Calculated properties

compound	symmetry	case	method	remark	result
baddeleyite-type HfO2	-	Ru substituting for Hf, charge -3, spin 1/2, about C1 symmetry, nucleus: O with 3 Hf at 2.04 to 2.13 Å, 3.14 Å from the atom with the most spin	PBEsol on HSE06 geometries	this charge is never the stable one; the sign means little, as η is near 1	quadrupole coupling eQVzz/h of ¹⁷O 0.67 MHz
InMe3 adsorbed on amorphous Al2O3 with 7.2 OH per nm²	-	coverage 0.90 per nm², reacted: split into InC2H6 (on O) and CH3 (on Al), 1 In-C bond opened	ωB97M-V//r2SCAN+rVV10	not checked against measurements; one small patch, and a learned potential made the glass; the surface is metastable, as it has a lower form; other products may be lower	reactive adsorption energy from the gas (negative if exothermic) -1.39 eV
CH4(ads) → CH3(ads) + H(ads) on Al-terminated Al3Ti(110)	-	-	rev-vdW-DF2	this method missed its lab check	activation barrier from the adsorbed reactant 1.67 eV; energy of the transition state relative to the gas-phase reactant 1.54 eV
reaction Mo(EtCp)* → Mo* + (EtCp)* on Mo(110)	-	-	optB88-vdW//rev-vdW-DF2	the same calculation in rev-vdW-DF2 missed its lab check	activation barrier from the adsorbed reactant 0.18 eV
[Hf(H3SiO4)(OH)3(H2O)2]⁰(aq)	-	distorted octahedral, singlet, ligand bound by 1 O, protonated at O ×3; ligand, in any protonation state: silicate	ωB97M-V/SMD//B3LYP-D4 with no outer waters	-	intrinsic atomic orbital charge on Hf 1.71 e; intrinsic atomic orbital charge on the H3SiO4 ligand -0.61 e; mean intrinsic atomic orbital charge per hydroxide ligand -0.47 e; mean intrinsic atomic orbital charge per water ligand 0.16 e; intrinsic atomic orbital charge on the most positive H 0.440 e
GaN	-	defect pair of B substituting for Ga and interstitial N, charge +1, spin 1, about Cs symmetry, nucleus: Ga with 4 N at 1.89 to 2.12 Å, 2.12 Å from the atom with the most spin	PBEsol on HSE06 geometries	the isotropic part lacks core polarization	isotropic ⁶⁹Ga hyperfine coupling a 14.7 MHz; axial ⁶⁹Ga hyperfine coupling b (A∥ = a + 2b) 4.19 MHz
reaction Sc(acac)2* + H* → Sc(acac)* + Hacac* on Sc/Si-terminated ScSi(010) (axes c < a < b)	-	Hacac: acetylacetone (enol), acac: acetylacetonate	rev-vdW-DF2	this method puts whole depositions too far uphill; the program warned about an electronic state	reaction energy (each species adsorbed separately) 2.60 eV
aqueous Sc-N scission with OH⁻ as the etching species (Sc(OH)2(H2O)-NHSc(OH)2(H2O) cluster for ScN)	-	hydrolytic pathway, 1 M etchant, 3 added explicit waters	ωB97M-V/C-PCM//B3LYP-D4	this method missed its lab check; includes the metal's uptake of water; the metal may hold too few waters; forms with a further bridge, which can be much lower, were left out	Gibbs energy of the reactant complex relative to the separated reactants (25 °C) -106.7 kJ/mol; Gibbs energy of the transition state relative to the separated reactants (Sc-N breaks and H transfer, 25 °C) -60.6 kJ/mol; Gibbs energy of the product complex relative to the separated reactants (25 °C) -134.4 kJ/mol
a-InGaZnO4	-	O atom (bonded to 3 Ga; 3.64 Å from the defect) at interstitial H (charge +1; as a hydroxyl; nearest metals Zn at 2.5 Å, Ga at 2.5 Å, In at 2.6 Å, In at 3.4 Å and In at 3.4 Å)	HSE06 on r2SCAN geometries	such values missed their lab check; a learned potential made the glass	quadrupole coupling C_Q of ¹⁷O 5.02 MHz
the gas-phase dissociation LaF → La + F	-	-	r2SCAN-D4//ωB97X-D3(BJ)	not checked against measurements; includes a large, rough spin-orbit shift; an atom's spin-orbit lowering may be too small	bond dissociation energy at 0 K 6.61 eV
klockmannite CuSe	-	r2SCAN-relaxed structure	r2SCAN + Boltzmann transport with a constant mean free path	this method missed its lab check; so anisotropic that a polycrystal's value can lie far from the mean	apparent carrier density from the size of the mean Hall coefficient at 295 K 1.08 ×10²² cm⁻³; Hall mobility at 295 K per nm of mean free path 2.36 cm²/(V s)
gas-phase reaction Si2H6 → SiH3SiH + H2	-	-	PBE0-D3(BJ)	-	magnitude of the transition state's imaginary frequency 949 cm-1; shortest Si-H distance in the transition state (breaking bond) 1.549 Å; longest Si-H distance in the transition state (breaking bond) 1.635 Å; H-H distance in the transition state (forming bond) 1.111 Å
gaseous [Cu(iPr-fmd)]2	-	iPr-fmd: N,N'-diisopropylformamidinato	PBE0-D3(BJ)	-	Cu-N distance (centre to ligand) 1.870 Å; intrinsic atomic orbital charge on the central Cu 0.53 e; Bader charge on the central Cu 0.53 e; distance between the two central atoms 2.529 Å
pseudomorphic Ti on Ta(110)	-	-	DFT (PBEsol)	the same calculation in r2SCAN+rVV10 missed its lab check on wetting; a layer relaxed to another structure in this method	energy per atom to bury the first monolayer under the substrate's top layer 0.36 eV
C	Fd-3m	interstitial Ti atom, under the most favourable growth conditions for the dopant, Δμ_Ti = -2.09 eV relative to the elemental phase	r2SCAN with HSE06 band edges	a lower state may be missing; not checked against measurements	formation energy with Fermi level at valence band top (charge -2) 27.38 eV
the aqueous cleavage of the Si-O bond of Si(OH)3-OH by NH3	-	3 further explicit waters, etchant at 1 mol/L, associative path	ωB97M-V/SMD//B3LYP-D4	this method missed its lab check	electronic energy of the product complex relative to the separated reactants -33.8 kJ/mol
amorphous SiO2 dried to 1.4 free OH per nm², with strained Si atoms exposed	-	reaction SiMe3(NMe2) → SiMe3* + NMe2* (opening one of the surface's Si-O bonds; SiMe3(NMe2) = (dimethylamino)trimethylsilane), 1.45 nm² surface unit cell	ωB97M-V//r2SCAN+rVV10	r2SCAN+rVV10 missed its lab check on barriers; a lower path may exist; an unconfirmed saddle; one patch of a glass that a learned potential made; the slab has a lower form	activation barrier (from the adsorbed state) 0.89 eV; transition-state energy (relative to the separated reactants) -1.04 eV
otherwise H-covered Ge(001)-2×1	-	reaction AsH2C(CH3)3(g) → AsHC(CH3)3* + H* (dissociative adsorption) at the two atoms of one dimer (bare Ge and bare Ge), 2.56 nm² cell	HSE06-D3(BJ)//r2SCAN+rVV10 with a ωB97M-V cluster correction	r2SCAN+rVV10 missed its lab check on barriers	activation barrier (from the adsorbed state) 0.96 eV; transition-state energy (relative to the separated reactants) -0.33 eV; reverse barrier 1.87 eV
monoclinic Ga2O3	-	Cr substituting for Ga, charge 0, spin 3/2, on the Ga site with 6 O at a mean 2.00 Å, about Cs symmetry, nucleus: Ga with 6 O at 1.94 to 2.09 Å, 3.04 Å from the atom with the most spin, mean of 2 alike	PBEsol on HSE06 geometries	-	quadrupole coupling eQVzz/h of ⁶⁹Ga 10.6 MHz; net spin on the atom (in its Voronoi cell) 0.007 electrons
ZrB2	P6/mmm	Al diffusing interstitially	optB86b-vdW on r2SCAN geometries	not checked against measurements; a lower path may be missing	migration barrier (in all three dimensions) 4.05 eV; migration barrier as a true interstitial, never resting on a host atom's site 0.44 eV
Ta(NH3)Cp(CO)2 adsorbed on N-terminated ε-TaN(10-11)	-	-	rev-vdW-DF2	a bond is so stretched that an adsorbate may be little more than its pieces; a pose with a barely broken bond is lower; some starts fell apart, so it may be short-lived	net Bader charge on the adsorbate -1.11 e; work function change on adsorption (one adsorbate per 1.96 nm²) -0.68 eV; highest harmonic wavenumber of the adsorbate 3417 cm-1
amorphous 2:1:1 indium-gallium-zinc oxide	-	O atom (bonded to 3 In; 3.05 Å from the defect) at interstitial H (charge +1; as a hydroxyl; nearest metals Ga at 2.5 Å, In at 2.6 Å, In at 2.6 Å, Zn at 2.8 Å and In at 2.9 Å)	r2SCAN meta-GGA	not checked against measurements; a learned potential made the glass; without the cell's charged background, about 0.2 eV higher per unit of positive charge; with the core hole its sign may differ	initial-state O 1s binding-energy shift (relative to its element's mean in the defect-free film) -0.01 eV; initial-state O 1s binding-energy shift (relative to the same atom without the defect) -0.09 eV
atomic C adsorbed on Rh(111) precovered with 4.0 CO per nm²	-	1.01 nm² cell	r2SCAN+rVV10//rev-vdW-DF2	the same calculation in rev-vdW-DF2 missed its lab check on clean surfaces; the slab's lower magnetic state isn't used	formation energy (against CH4(g) and H2(g)) 1.60 eV; change in adsorption energy from the clean surface (positive if weaker) 0.20 eV
AlAs	-	interstitial H atom, charge state +1	HSE06 (partly with r2SCAN force constants) + T-matrix	not checked against measurements; the defect's scattering is probably a little low; a weak resonance can come from the cell's size; rough, as an atom is too loosely held to be harmonic	resonant phonon-scattering frequency 1.7 THz